compound  space group  case  method  remark  result
amorphous InGaZnO4  -  reaction Ga-O + H2 → Ga-H + H-O of one molecule with one Ga-O bond, at one 2.11 Å bond picked as typical, with the attacked Ga bonded to 5 O, and the leaving O to 1 Zn, 2 In and 1 Ga at angles of 98°, 110° and 139° to the bond  r2SCAN on r2SCAN+rVV10 geometries  the same calculation in r2SCAN+rVV10 missed its lab check on reaction energies; a learned potential made the glass; other bonds change too; the search is unsure in glasses with a metal; reducing the cations instead may be far more favourable  reaction energy (from the free gas and the empty glass, negative if favourable) 1.16 eV
loss of one H atom from adsorbed CH$_{3}$C(CH$_{2}$)(O)C(CH)CH$_{2}$ to the Ru(10$\bar{1}$1) surface, leaving CH$_{3}$C(CH)(O)C(CH)CH$_{2}$* and H*  -  -  harmonic transition-state theory on optB88-vdW//rev-vdW-DF2  the same calculation in rev-vdW-DF2 missed its lab check on barriers  log10 of the forward rate constant in s⁻¹ (200 °C) 6.9; log10 of the forward rate constant in s⁻¹ (300 °C) 8.0; log10 of the forward rate constant in s⁻¹ (400 °C) 8.8; log10 of the backward rate constant in s⁻¹ (300 °C, per site at unit coverages) 7.8
V atom substituting for W in a free-standing 2H-WS$_{2}$ monolayer at +2% biaxial strain  -  -  rev-vdW-DF2  not checked against measurements  formation energy when neutral (from bcc V and bcc W) -0.05 eV
I41/amd TiO$_{2}$ (anatase) as a freestanding (001) slab 5 cation layers thick  -  no adsorbates  one-shot HSE06 on r2SCAN+rVV10 orbitals and geometries  not checked against measurements; one-shot gaps come out too wide in this compound; the k-mesh can miss a band edge  electron affinity (from the bulk band edge, mean of both faces) 3.86 eV
gas-phase dissociation InMe(iBu) → In(iBu) + CH3  -  -  PBE0-D3(BJ)//ωB97X-D3(BJ)  not checked against measurements  bond dissociation energy at 0 K 1.17 eV
initially bare monoclinic ZrO2(-111), after replacing 5.3 O per nm² by 2 F each  -  1.33 nm² cell  HSE06//r2SCAN+rVV10  -  highest occupied level of the slab (relative to vacuum) -9.51 eV; lowest unoccupied level of the slab (relative to vacuum) -4.32 eV
alpha-quartz silica  P3$_{2}$21, trigonal  B-Cu pair (B$_{\mathrm{Si}}$–Cu$_{\mathrm{i}}$), charge -1, spin 1/2, about C2 symmetry, nucleus: O with 2 Si at 1.60 to 1.71 Å, 2.57 Å from the atom with the most spin, mean of 2 alike  PBEsol on HSE06 geometries  this charge is never the stable one  isotropic ¹⁷O hyperfine coupling a -99.4 MHz; axial ¹⁷O hyperfine coupling b (A∥ = a + 2b) -23.1 MHz; quadrupole coupling eQVzz/h of ¹⁷O -4.21 MHz; net spin on the atom (in its Voronoi cell) 0.151 electrons
a free-standing (101) film of 3 cation layers cut from non-polar orthorhombic (Pbcn) HfO2  -  indexed on a 4.9 × 5.7 × 5.2 Å cell, bare  LDA on r2SCAN+rVV10 geometries  not checked against measurements  energy of the crystal that it was cut from relative to the bulk monoclinic (P21/c) phase 184.9 meV per cation
SF6 adsorbed on bare GaN(10-10)  -  coverage 1.01 per nm², reacted: split into SF3 (on N), F (on N) and 2 × F (on Ga), 3 S-F bonds opened  ωB97M-V//r2SCAN+rVV10  not checked against measurements; other products may be lower  reactive adsorption energy from the gas (negative if exothermic) -2.65 eV
the gas-phase reaction SiI3OC(CH3)(CHC(CH3)(O)) → CH3CCC(CH3)O + SiI3OH  -  -  optB88-vdW//PBE0-D3(BJ)  not checked against measurements  reaction enthalpy at 298 K 156.3 kJ/mol
gas-phase dissociative ionization e⁻ + 1-C6H12 → CH3CH2CHCH2CHCH2 + H⁺ + 2 e⁻  -  parent molecule: 1-hexene  B2GP-PLYP-D3(BJ)//ωB97X-D3(BJ)  this method's mean absolute error is over its lab check's limit  thermochemical threshold energy at 0 K 17.70 eV
gaseous TaH2Cl2⁻  -  triplet, anion of: dichlorodihydridotantalum  ωB97X-D3(BJ)  -  Hirshfeld charge on the Ta atom 0.13 e; Hirshfeld charge on each H atom -0.22 e; Hirshfeld charge on each Cl atom -0.35 e; Hirshfeld spin population on the Ta atom 1.73; Hirshfeld spin population on each H atom 0.04; Hirshfeld spin population on each Cl atom 0.09
gas-phase dissociation GaMe2(NCO) → GaMe(NCO) + CH3  -  -  ωB97M-V//ωB97X-D3(BJ)  not checked against measurements  bond dissociation energy at 0 K 3.23 eV
antipolar orthorhombic (Pbca) HfO2 with Ce on 6.25% of the cation sites  -  clamped to the polar phase's (111) plane at -1% biaxial strain, in its own lowest orientation, one quasi-random Hf30Ce2O64 cell  HSE06 on r2SCAN+rVV10 geometries  not checked against measurements  energy relative to the polar Pca21 film -10.4 meV per formula unit
the reaction C2H4* → CH2CH* + H* on Ir(111)  -  -  optB88-vdW//rev-vdW-DF2  the same calculation in rev-vdW-DF2 missed its lab check  activation barrier from the adsorbed reactant 0.40 eV; energy of the transition state relative to the gas-phase reactant -0.95 eV
amorphous In$_{3}$GaZn$_{2}$O$_{8}$ capped with amorphous Al$_{2}$O$_{3}$  -  In atom (bonded to 5 O at 2.05 to 2.17 Å; 2.2 Å from the defect's centre; 1.1 Å into the amorphous In3GaZn2O8 from the interface) at an O vacancy (charge +2; 0.1 Å into the amorphous In3GaZn2O8 from the interface) in a stack  HSE06 ΔSCF  atoms' shifts narrowly missed their lab check; one small model of the interface; includes a wider rearrangement of the stack; atoms move off their sites  core-level In 3d binding-energy shift (relative to the mean line inside the amorphous In3GaZn2O8 without the defect) 0.37 eV
Ta  Im-3m  Cd on Ta's site  RPBE + defect scattering theory  -  residual resistivity in the dilute limit 5.38 μΩ cm per at.%
the gas-phase dissociation nBuOH → CH2CH2OH + C2H5  -  parent molecule: 1-butanol  ωB97M-V//ωB97X-D3(BJ)  not checked against measurements  bond dissociation energy at 0 K 3.73 eV
the aqueous cleavage of the B-N bond of B(OH)2-NHB(NH2)2 (a cluster model of boron nitride) by HF  -  3 further explicit waters, etchant at 1 mol/L, associative path  ωB97M-V/SMD//B3LYP-D4  this method missed its lab check  gas-phase electronic part of the Gibbs energy barrier at 25 °C 19.9 kJ/mol; continuum solvation part of the Gibbs energy barrier at 25 °C -25.1 kJ/mol; zero-point part of the Gibbs energy barrier at 25 °C 13.7 kJ/mol; thermal enthalpy part of the Gibbs energy barrier at 25 °C -0.9 kJ/mol; entropic (-TΔS) part of the Gibbs energy barrier at 25 °C 51.9 kJ/mol
gas-phase reaction CoCp(CO) + SiF(OH)(OSiH3)2 → CoH(OSiF(OSiH3)2)Cp(CO)  -  second reactant: a molecular model of a silanol beside a fluoride; surface modeled: silica  ωB97X-D3(BJ)  a species has a lower, rearranged form  reaction entropy at 298 K and 1 bar -230.7 J/(mol K); zero-point contribution to the reaction enthalpy 5.2 kJ/mol
tellurium-doped HfO$_{2}$ in the polar Pca2_1 phase, Te on 12.5% of cation sites  -  fully relaxed at zero stress, one Hf$_{28}$Te$_{4}$O$_{64}$ special quasirandom structure, uniform switching path that exchanges the polar and spacer layers  r2SCAN+rVV10  -  volume per cation site (at the transition state) 36.90 Å³; calculated band gap (at the transition state) 3.63 eV
reaction CoH(PF3)4(g) + 2 SiH4(g) → CoSi2(s) + 4 PF3(g) + 9/2 H2(g)  -  -  RPBE//rev-vdW-DF2  this method missed its lab check, putting depositions too far uphill  electronic reaction energy 0.18 eV; reaction free energy with each gas at 1 bar (200 °C) -3.76 eV; reaction free energy with each gas at 1 bar (300 °C) -4.49 eV; reaction free energy with each gas at 1 bar (400 °C) -5.23 eV
zinc-blende SiGe  -  vacant Si site (Va$_{\mathrm{Si}}$), an ordered alloy, charge -2, spin 1, about C3v symmetry, nucleus: Si with 4 Ge at 2.40 to 2.41 Å, 6.22 Å from the atom with the most spin, mean of 6 alike  PBEsol on HSE06 geometries  the ground state is unsure  net spin on the atom (in its Voronoi cell) 0.016 electrons
gaseous BF3(OMe2)  -  name: (dimethyl ether)trifluoroboron  binary-encounter-Bethe (BEB) theory on Hartree-Fock orbitals with an ωB97M-V threshold  not checked against measurements  peak total electron-impact ionization cross section 10.6 Å²; electron energy at the peak of the ionization cross section 104 eV